DFT results

An O atom (bonded to 1 Ga and 2 Zn; 3.12 Å from the defect) at an O vacancy holding one H (charge -1; as H on metal; the missing O was bonded to 2 Ga and 2 Zn; nearest metals Zn at 2.0 Å, Ga at 2.0 Å, Zn at 2.0 Å, Ga at 2.4 Å and Zn at 3.3 Å) in amorphous InGaZnO4 was studied in HSE06 on r2SCAN geometries (remark: such values missed their lab check; a learned potential made the glass; metals trap two of the electrons, and in HSE06 such forms are almost never as stable as charge +1), where its ¹⁷O quadrupolar coupling constant C_Q equals -3.45 MHz.